At the r2SCAN level, CsSbClF3 (I-42m) shows a bulk over shear modulus of 2.01, a longitudinal sound speed of 2.54 km/s, a transverse sound speed of 1.39 km/s, a mean sound speed of 1.55 km/s, a Debye temperature of 160 K and a minimum lattice thermal conductivity of 0.36 W/(m K).

At the r2SCAN level, rocksalt InSe (remark: metallic, and in good metals electrons carry most of the heat) shows a bulk over shear modulus of 4.85, a longitudinal sound speed of 3.39 km/s, a transverse sound speed of 1.36 km/s, a mean sound speed of 1.55 km/s, a Debye temperature of 157 K and a minimum lattice thermal conductivity of 0.40 W/(m K). Experiment gives InSe (hexagonal) a Debye temperature of 190 K.

According to r2SCAN, MgSc2HfN4 (P2/m) has a bulk over shear modulus of 1.29, a longitudinal sound speed of 8.20 km/s, a transverse sound speed of 5.07 km/s, a mean sound speed of 5.59 km/s, a Debye temperature of 743 K and a minimum lattice thermal conductivity of 2.0 W/(m K).

According to r2SCAN, Y4GeAs2S (P2/m) (remark: metallic, and in good metals electrons carry most of the heat) has a bulk over shear modulus of 1.49, a longitudinal sound speed of 5.36 km/s, a transverse sound speed of 3.19 km/s, a mean sound speed of 3.53 km/s, a Debye temperature of 364 K and a minimum lattice thermal conductivity of 0.78 W/(m K).

According to r2SCAN, zincblende MgS has a bulk over shear modulus of 2.82, a longitudinal sound speed of 6.53 km/s, a transverse sound speed of 3.21 km/s, a mean sound speed of 3.60 km/s, a Debye temperature of 379 K and a minimum lattice thermal conductivity of 0.90 W/(m K).

According to r2SCAN, VCu4Zn5 (P4/mmm) (remark: metallic, and in good metals electrons carry most of the heat) has a bulk over shear modulus of 2.61, a longitudinal sound speed of 4.90 km/s, a transverse sound speed of 2.47 km/s, a mean sound speed of 2.77 km/s, a Debye temperature of 353 K and a minimum lattice thermal conductivity of 1.0 W/(m K).

According to r2SCAN, LaY2Mg (Immm) (remark: metallic, and in good metals electrons carry most of the heat) has a bulk over shear modulus of 1.59, a longitudinal sound speed of 3.88 km/s, a transverse sound speed of 2.27 km/s, a mean sound speed of 2.52 km/s, a Debye temperature of 236 K and a minimum lattice thermal conductivity of 0.46 W/(m K).

At the r²SCAN+rVV10 level, SrSc2Se4 (Pnma) shows a bulk over shear modulus of 1.78, a longitudinal sound speed of 4.89 km/s, a transverse sound speed of 2.77 km/s, a mean sound speed of 3.08 km/s, a Debye temperature of 316 K and a minimum lattice thermal conductivity of 0.69 W/(m K).

At the r2SCAN level, Nb2Ni3B2 (Cmmm) (remark: metallic, and in good metals electrons carry most of the heat) shows a bulk over shear modulus of 1.99, a longitudinal sound speed of 7.05 km/s, a transverse sound speed of 3.87 km/s, a mean sound speed of 4.31 km/s, a Debye temperature of 576 K and a minimum lattice thermal conductivity of 1.7 W/(m K).

According to r2SCAN, Gd3ZrO (Pm-3m) (remark: metallic, and in good metals electrons carry most of the heat) has a bulk over shear modulus of 1.69, a longitudinal sound speed of 3.76 km/s, a transverse sound speed of 2.16 km/s, a mean sound speed of 2.40 km/s, a Debye temperature of 249 K and a minimum lattice thermal conductivity of 0.55 W/(m K).

At the r2SCAN level, Ni3Ir (Pnma) (remark: metallic, and in good metals electrons carry most of the heat) shows a bulk over shear modulus of 2.22, a longitudinal sound speed of 5.47 km/s, a transverse sound speed of 2.90 km/s, a mean sound speed of 3.24 km/s, a Debye temperature of 426 K and a minimum lattice thermal conductivity of 1.2 W/(m K).

At the r2SCAN level, VZn (Cmme) (remark: metallic, and in good metals electrons carry most of the heat) shows a bulk over shear modulus of 2.16, a longitudinal sound speed of 5.73 km/s, a transverse sound speed of 3.06 km/s, a mean sound speed of 3.42 km/s, a Debye temperature of 428 K and a minimum lattice thermal conductivity of 1.2 W/(m K).

At the r2SCAN level, Ca3Al2As4 (C2/c) shows a bulk over shear modulus of 1.60, a longitudinal sound speed of 5.27 km/s, a transverse sound speed of 3.08 km/s, a mean sound speed of 3.42 km/s, a Debye temperature of 352 K and a minimum lattice thermal conductivity of 0.76 W/(m K).

According to r2SCAN, Pd5Au2Al (I4/mmm) (remark: metallic, and in good metals electrons carry most of the heat) has a bulk over shear modulus of 4.19, a longitudinal sound speed of 4.23 km/s, a transverse sound speed of 1.80 km/s, a mean sound speed of 2.03 km/s, a Debye temperature of 244 K and a minimum lattice thermal conductivity of 0.71 W/(m K).

At the r2SCAN level, NiCu8 (I4/mmm) (remark: metallic, and in good metals electrons carry most of the heat) shows a bulk over shear modulus of 2.73, a longitudinal sound speed of 5.25 km/s, a transverse sound speed of 2.60 km/s, a mean sound speed of 2.92 km/s, a Debye temperature of 388 K and a minimum lattice thermal conductivity of 1.2 W/(m K).

According to r²SCAN+rVV10, IrTe2S6 (C2/m) (remark: metallic, and in good metals electrons carry most of the heat) has a bulk over shear modulus of 2.29, a longitudinal sound speed of 3.22 km/s, a transverse sound speed of 1.69 km/s, a mean sound speed of 1.89 km/s, a Debye temperature of 199 K and a minimum lattice thermal conductivity of 0.46 W/(m K).

According to r2SCAN, TaVFe (Imma) (remark: metallic, and in good metals electrons carry most of the heat) has a bulk over shear modulus of 2.18, a longitudinal sound speed of 5.30 km/s, a transverse sound speed of 2.83 km/s, a mean sound speed of 3.16 km/s, a Debye temperature of 389 K and a minimum lattice thermal conductivity of 1.0 W/(m K).

According to r2SCAN, Mg2Co3Sb (R-3m) (remark: metallic, and in good metals electrons carry most of the heat) has a bulk over shear modulus of 1.69, a longitudinal sound speed of 5.47 km/s, a transverse sound speed of 3.14 km/s, a mean sound speed of 3.49 km/s, a Debye temperature of 418 K and a minimum lattice thermal conductivity of 1.1 W/(m K).

According to r²SCAN+rVV10, C8H14F2O5 (P-1) has a bulk over shear modulus of 2.22, a longitudinal sound speed of 3.97 km/s, a transverse sound speed of 2.10 km/s, a mean sound speed of 2.35 km/s, a Debye temperature of 346 K and a minimum lattice thermal conductivity of 1.1 W/(m K).

At the r2SCAN level, MgZrInAl (Pmmm) (remark: metallic, and in good metals electrons carry most of the heat) shows a bulk over shear modulus of 1.36, a longitudinal sound speed of 5.64 km/s, a transverse sound speed of 3.44 km/s, a mean sound speed of 3.80 km/s, a Debye temperature of 418 K and a minimum lattice thermal conductivity of 0.95 W/(m K).

At the r2SCAN level, AgHfTeO6 (C2/c) shows a bulk over shear modulus of 2.15, a longitudinal sound speed of 4.32 km/s, a transverse sound speed of 2.31 km/s, a mean sound speed of 2.58 km/s, a Debye temperature of 325 K and a minimum lattice thermal conductivity of 0.89 W/(m K).

According to r2SCAN, Sr2ZnSnS5 (Cmc21) has a bulk over shear modulus of 1.98, a longitudinal sound speed of 4.36 km/s, a transverse sound speed of 2.40 km/s, a mean sound speed of 2.67 km/s, a Debye temperature of 279 K and a minimum lattice thermal conductivity of 0.62 W/(m K).

According to r2SCAN, ZrTi2Zn9 (R-3m) (remark: metallic, and in good metals electrons carry most of the heat) has a bulk over shear modulus of 1.68, a longitudinal sound speed of 5.40 km/s, a transverse sound speed of 3.11 km/s, a mean sound speed of 3.45 km/s, a Debye temperature of 417 K and a minimum lattice thermal conductivity of 1.1 W/(m K).

At the r²SCAN+rVV10 level, AsS2 (P-1) shows a bulk over shear modulus of 1.38, a longitudinal sound speed of 3.09 km/s, a transverse sound speed of 1.88 km/s, a mean sound speed of 2.07 km/s, a Debye temperature of 214 K and a minimum lattice thermal conductivity of 0.46 W/(m K).